Simulation summary

AlB2-type TiB2 (space group P6/mmm), Rh substituting for Ti, 1 in 8 by r2SCAN -> density of states N(E) averaged over approximately EF ± 0.4 eV 0.219 states/eV per atom